DFT results

When substitutional Tc on the Al site (Tc_Al) in 2H-AlN (charge +1, spin 1/2, about Cs symmetry, nucleus: Tc with 4 N at 1.90 to 2.07 Å, part of the defect and with the most spin) is calculated with r2SCAN on HSE06 geometries (remark: transition-metal guests' couplings missed their lab check; the orbital term is left out, and may be large), the A_iso(⁹⁹Tc) is -274 MHz and the ⁹⁹Tc dipolar hyperfine constant b (A∥ = a + 2b) is 97.1 MHz.